* rock-salt ScBi in Fm-3m: r2SCAN+rVV10 average volume per atom 26.8 Å3/atom
* MnMgBi₂O₆ (010) surface in #14: r2SCAN meta-GGA surface formation energy 1.01 J m⁻²